Compound, Space group, Theory, Result, lab value
double perovskite La2CoFeO6, R-3, r2SCAN+rVV10, density 7.14 g/cm³; energy above competing phases -11 meV/atom; cohesive energy 6.31 eV/atom, -
B20 cobalt monosilicide, P2_13, r2SCAN, density 6.86 g/cm³; energy above competing phases -105 meV/atom; cohesive energy 5.18 eV/atom; states at Fermi level 0.14 per eV per atom, density 6.56 g/cm³ (300 K)
Cu4O3, I4_1/amd, r2SCAN, density 6.06 g/cm³; energy above competing phases 2 meV/atom; cohesive energy 4.09 eV/atom, "density 6.04 g/cm³ (paramelaconite, tetragonal)"
Cs2PdAs2, Cmcm, r2SCAN+rVV10, density 5.23 g/cm³; energy above competing phases -74 meV/atom; cohesive energy 3.08 eV/atom, -
Ti4Re3Pt, Im-3m, PBE, density 12.89 g/cm³; energy above competing phases -44 meV/atom; cohesive energy 6.83 eV/atom; states at Fermi level 0.74 per eV per atom, -
Lu2CSe, R-3m, r2SCAN+rVV10, density 10.02 g/cm³; energy above competing phases -97 meV/atom; cohesive energy 6.33 eV/atom, -
iridium hexafluoride, Im-3m, PBE, density 3.24 g/cm³; energy above competing phases -517 meV/atom; cohesive energy 3.54 eV/atom, IrF6 (phase not stated): density 4.8 g/cm³
CsLiPb2, I-42d, r2SCAN, density 5.80 g/cm³; energy above competing phases 27 meV/atom; cohesive energy 2.33 eV/atom, -
AgP3Se6, R3, optB86b-vdW, density 4.76 g/cm³; energy above competing phases 9 meV/atom, -
PmAg5Zn, I-4m2, r2SCAN, density 9.34 g/cm³; states at Fermi level 0.344 per eV per atom, -
CrCuGa, P6_3/mmc, r2SCAN, density 7.51 g/cm³; cohesive energy 3.51 eV/atom; states at Fermi level 0.471 per eV per atom, -
Mn7Ni16Si6, Fm-3m, r2SCAN+rVV10, density 7.29 g/cm³; energy above competing phases 45 meV/atom; cohesive energy 4.98 eV/atom; states at Fermi level 0.44 per eV per atom, -
strontium bromide, P2_1/m, r2SCAN, density 3.94 g/cm³; cohesive energy 3.90 eV/atom, "SrBr2 (P4/n): cohesive energy 3.83 eV per atom (heats of formation); SrBr2 (tetragonal, P4/n): density 4.216 g/cm³ (298 K)"
WNBr3, Cmc2_1, r2SCAN+rVV10, density 4.91 g/cm³; energy above competing phases 31 meV/atom; cohesive energy 4.07 eV/atom, -
YFe4B4, P4_2/n, r2SCAN, density 6.24 g/cm³; energy above competing phases 40 meV/atom; cohesive energy 5.63 eV/atom; states at Fermi level 0.39 per eV per atom, -
Ba2PCl, R-3m, r2SCAN+rVV10, density 4.07 g/cm³; energy above competing phases -36 meV/atom; cohesive energy 4.32 eV/atom, density 4.01 g/cm³ (anti-α-NaFeO2 type)
TaVH2Se4, Pm, r2SCAN+rVV10, density 7.10 g/cm³; energy above competing phases 30 meV/atom; cohesive energy 4.32 eV/atom, -
Hf3Pt15Sn2, P4/mmm, PBE, density 18.53 g/cm³; cohesive energy 6.24 eV/atom; states at Fermi level 0.21 per eV per atom, -
elpasolite Cs2NaYBr6, -, r2SCAN+rVV10, density 4.04 g/cm³; energy above competing phases -11 meV/atom; cohesive energy 3.70 eV/atom, Cs2NaYBr6 (Fm-3m): density 3.9 g/cm³ (Ce-doped)
La2NiMnO6, Fm-3m, r2SCAN+U, density 7.05 g/cm³; energy above competing phases 34 meV/atom, -
Tl2WO4, Fd-3m, r2SCAN, density 8.10 g/cm³; cohesive energy 5.08 eV/atom, Tl2WO4 (hexagonal): density 7.854 g/cm³
tungsten disulphide, P2_1/m, PBE, density 6.25 g/cm³; energy above competing phases 63 meV/atom; cohesive energy 5.61 eV/atom; states at Fermi level 0.10 per eV per atom, "WS2 (P63/mmc): density 7.51 g/cm³, cohesive energy 5.71 eV per atom (heats of formation)"
Ca2ThS3, P6_3/mmc, r2SCAN+rVV10, density 4.92 g/cm³; cohesive energy 5.63 eV/atom; states at Fermi level 0.048 per eV per atom, -
tetragonal sodium tetrahydroborate, P4_2/nmc, r2SCAN+rVV10, density 1.20 g/cm³; energy above competing phases -85 meV/atom; cohesive energy 3.19 eV/atom, NaBH4 (Fm-3m): density 1074 kg/m³ (298 K)